Relaxed structures from a DFT study of Ni(iPr-dad)2 adsorbed on Ni/Si-terminated NiSi(010) (axes b < a < c)

They can include metastable forms and reference structures, such as a clean host or a free molecule. Learned potentials proposed many of the starting structures, and made any amorphous part.

A slab (C16H32N4Ni61Si60), relaxed in rev-vdW-DF2 with the first 48 atoms held:
173
Lattice="15.2252 0 0 -4.7476 11.3801 0 0 0 27.5" pbc="T T F"
Ni 6.304 1.151 6
Ni 13.917 1.151 6
Ni 0.941 2.584 6
Ni 8.554 2.584 6
Si 3.21 2.788 6
Si 10.822 2.788 6
Si -1.292 3.429 6
Si 6.32 3.429 6
Ni 2.184 4.944 6
Ni 9.797 4.944 6
Ni 4.434 6.378 6
Ni 12.046 6.378 6
Si -0.91 6.582 6
Si 6.702 6.582 6
Si 2.2 7.222 6
Si 9.813 7.222 6
Ni -1.936 8.738 6
Ni 5.677 8.738 6
Ni 0.314 10.171 6
Ni 7.926 10.171 6
Si 2.582 10.375 6
Si 10.195 10.375 6
Si -1.92 11.015 6
Si 5.693 11.015 6
Si 4.785 0.365 7.682
Si 12.397 0.365 7.682
Si 0.283 1.005 7.682
Si 7.895 1.005 7.682
Ni 2.552 1.209 7.682
Ni 10.164 1.209 7.682
Ni 4.801 2.643 7.682
Ni 12.414 2.643 7.682
Si 0.665 4.158 7.682
Si 8.277 4.158 7.682
Si 3.775 4.798 7.682
Si 11.388 4.798 7.682
Ni -1.569 5.003 7.682
Ni 6.044 5.003 7.682
Ni 0.681 6.436 7.682
Ni 8.294 6.436 7.682
Si 4.157 7.952 7.682
Si 11.77 7.952 7.682
Si -0.345 8.592 7.682
Si 7.268 8.592 7.682
Ni 1.924 8.796 7.682
Ni 9.537 8.796 7.682
Ni -3.439 10.229 7.682
Ni 4.174 10.229 7.682
Si 10.705 2.906 9.206
Si -1.175 3.339 9.225
Si -0.994 6.678 9.242
Si 2.468 10.455 9.235
Si 5.804 10.902 9.215
Si 2.286 7.12 9.254
Ni 13.967 1.067 9.376
Ni 6.234 1.183 9.374
Ni 0.985 2.52 9.382
Ni 8.472 2.623 9.35
Si 3.253 2.724 9.402
Si 6.262 3.467 9.408
Ni 2.234 4.856 9.42
Ni 9.72 5.005 9.39
Ni 4.481 6.308 9.38
Ni 11.97 6.437 9.381
Si 6.756 6.504 9.422
Si 9.742 7.292 9.442
Ni 5.726 8.645 9.367
Ni -2.011 8.779 9.391
Ni 7.99 10.099 9.391
Ni 0.225 10.204 9.385
Si -2.003 11.051 9.419
Si 10.271 10.302 9.454
Ni 10.172 1.201 10.659
Ni 12.393 2.677 10.652
Ni -1.553 5.004 10.703
Ni 4.163 10.227 10.688
Ni 0.662 6.438 10.789
Ni 1.936 8.768 10.752
Si 12.31 0.42 10.9
Si 7.941 0.94 10.92
Si 11.434 4.739 10.933
Si 4.097 7.967 10.948
Si -0.318 8.542 10.95
Si 0.577 4.167 10.978
Si 4.787 0.351 11.16
Si 0.234 1.063 11.185
Ni 2.537 1.171 11.168
Ni 4.785 2.629 11.161
Si 8.353 4.109 11.176
Si 3.805 4.779 11.181
Ni 6.085 4.933 11.225
Ni 8.237 6.43 11.232
Si 11.852 7.98 11.191
Si 7.26 8.64 11.17
Ni 9.563 8.764 11.284
Ni -3.51 10.289 11.325
Ni 13.552 1.421 12.503
Ni 2.001 5.028 12.498
Ni 12.31 6.118 12.543
Ni 5.407 8.965 12.525
Ni 0.5 9.966 12.512
Ni 6.486 0.9 12.569
Ni 8.842 2.263 12.555
Si 11.166 2.59 12.627
Si -1.5 3.748 12.632
Ni 10.008 4.633 12.623
Ni 4.194 6.494 12.602
Si 10.095 6.861 12.57
Si 2.033 7.381 12.627
Ni -1.778 8.682 12.621
Si 2.838 10.205 12.583
Ni 7.617 10.37 12.571
Si 5.462 11.318 12.619
Ni 0.62 2.714 12.669
Si 2.927 2.866 12.68
Si 6.617 3.124 12.665
Si -0.672 6.657 12.677
Si 6.399 6.817 12.664
Si 9.862 10.661 12.765
Si -1.7 10.974 12.847
H 10.725 8.615 14.12
C 3.409 2.013 14.429
N 2.993 0.581 14.451
H 4.49 2.159 14.569
N 10.297 10.569 14.601
H 5.669 0.025 14.696
H 13.703 0.824 14.75
H 8.274 8.858 14.685
Ni 0.969 0.727 14.871
H 0.651 5.026 15.002
C 10.41 9.129 15.05
C 14.41 0.219 15.348
C 2.585 2.827 15.315
H -1.216 10.146 15.323
C 9.034 8.594 15.442
N 1.362 2.448 15.54
H 9.075 7.495 15.502
C -1.071 11.207 15.591
C 5.182 0.068 15.686
H 2.965 3.798 15.658
H -2.743 9.057 15.68
H -0.56 3.035 16.008
C 0.643 4.805 16.08
C 11.488 8.802 16.07
H 5.423 1.033 16.157
H 11.475 7.712 16.23
C 0.454 3.312 16.337
H 0.888 10.654 16.299
H 8.719 8.986 16.416
H 1.572 5.195 16.525
H -0.195 5.358 16.531
C 14.089 0.26 16.771
H -2.803 11.298 16.944
C 3.032 0.085 16.952
H 13.498 1.169 17.022
H 11.306 9.304 17.027
H 3.22 1.115 17.291
H -1.271 10.78 17.692
N 9.668 10.807 17.686
C 0.614 2.979 17.822
H 0.524 1.901 18.004
H 1.604 3.307 18.177
H -0.152 3.501 18.415
H 7.261 10.176 18.74
C 9.222 11.076 19.046
H 13.545 0.722 19.121
H 8.509 9.043 19.317
C 8.126 10.07 19.41
H 0.732 0.291 19.729
H 10.839 9.943 19.942
C 10.416 10.957 19.995
H 7.789 10.226 20.445
H 10.106 11.154 21.031
